DFT results

With LC-ωPBE-D3(BJ)/SMD//B3LYP-D4, we obtain for the aqueous cleavage of the Si-O bond of SiF3-OGe(OH)3 (a cluster model of SiGe's oxide) by water (helped by H3PO4) (3 extra explicit H2O, [etchant] = 1 M, associative pathway) (remark: this method missed its lab check) a ΔG(separated reactants → adduct IM3) at 25 °C of 24.1 kJ mol⁻¹, a ΔG(TS4) vs. separated reactants (H transfer, 25 °C) of 29.2 kJ mol⁻¹, a free energy of the adduct INT4 relative to the isolated reactants at 25 °C of 17.5 kJ mol⁻¹, a Gibbs free energy of the fifth intermediate (adduct) relative to the separated reactants at 25 °C of 30.9 kJ mol⁻¹ and a G(product complex) − G(separated reactants) at 25 °C of 35.2 kJ mol⁻¹.
With r2SCAN, we obtain for Ge-substituted GaN (P63mc, N-site dopant fraction 1.39%, dopant density 6.1×10²⁰ cm⁻³) (periodically repeated neutral dopants, lattice constants fixed at the undoped r2SCAN values, no SOC) (remark: not checked against measurements) a calculated average energy above E_v of the dopant-induced gap band in the majority-spin channel of 0.74 eV, a calculated in-gap impurity band minimum above the VBM (majority spin) of 0.64 eV, a calculated top of the majority-spin in-gap impurity band relative to the VBM of 0.80 eV, an occupied fraction of the impurity-derived majority-spin gap states of 100 %, a degree of localisation on Ge of the majority-spin impurity band in the gap of 28 % and a degree of localisation of the majority-spin in-gap impurity band on the atoms neighbouring Ge of 23 %.
Calculations on a substitutional Mo impurity at the Hf site (Mo(Hf)) in monoclinic hafnium dioxide (space group P2_1/c) (spin magnetic moments of 1 and 0 μB in charge states -3 and -4, respectively, metastable in charge state -3) with HISS (remark: one charge is never the lowest (negative U); such values missed their lab check) yield a vertical optical ionization energy, electron to the conduction band, initial charge state -4 of 1.16 eV.
With ωB97M-V/SMD//B3LYP-D4, we obtain for the second transition state in the aqueous oxidation of the Ge-Si bond of GeH2(OH)-SiH3 (a cluster model of SiGe) by HO2⁻ (3 further explicit waters, etchant at 1 mol/L, multistep oxidation; at this point: Ge-O forms, Ge-Si breaks and O-O breaks) a WBI of the Ge–Si bond to the leaving group of 0.56, an IAO charge on the central Ge atom of 0.46 e, a leaving-silicon IAO charge of 0.77 e and a Ge-O Wiberg bond order (forming bond) of 0.15.
Calculations on the aqueous cleavage of the Si-N bond of Si(OH)3-N(SiH3)2 (a cluster model of silicon nitride) by water (helped by NH4⁺) (3 extra explicit H2O, [etchant] = 1 M, associative pathway) with LC-ωPBE-D3(BJ)/SMD//B3LYP-D4 (remark: this method missed its lab check) yield a complexation free energy at 25 °C (reactant complex minus separated reactants) of 22.7 kJ mol⁻¹, an activation free energy ΔG‡ from the isolated reactants to TS1 at 25 °C (H transfer with formation of the Si-O bond) of 98.8 kJ mol⁻¹, a ΔG(separated reactants → intermediate adduct) at 25 °C of 92.8 kJ mol⁻¹ and a G(product complex) − G(separated reactants) at 25 °C of 3.3 kJ mol⁻¹.
Calculations on the etch step (*O)2SiF2 + HF(g) → (*O)SiF3 + *OH (HF breaking the Si-O back bond, with a neighbouring group of the surface as the proton's relay) on α-quartz SiO2(0001) with 9.7 geminal OH groups per nm² (in-plane supercell area: 1.44 nm2) with r²SCAN+rVV10 (remark: the saddle covers only a later part of the step) yield a lower bound on the imaginary frequency of the first-order saddle point of 212 cm^-1.
With rev-vdW-DF2, we obtain for the Mo(CO)5/Mo(110) adsorption system a Bader charge on the adsorbate (net) of -3.55 e, a work function change upon adsorption at one adsorbate per 1.75 nm² of 0.31 eV and a highest harmonic vibrational frequency of the adsorbate of 2005 cm^-1.
Calculations on BiAuLi2 (space group F-43m) (r2SCAN lattice parameters and atomic positions) with r²SCAN + Boltzmann transport with a constant mean free path (remark: this method missed its lab check; the lattice has imaginary phonons at 295 K in one or more functionals; the bands' parts of the mean Hall coefficient nearly cancel, so unequal scattering could change even its sign) yield an ordinary Hall coefficient for ω_cτ ≪ 1 at 295 K (R_H < 0 for electrons) of -7.92 ×10⁻¹⁰ m³/C.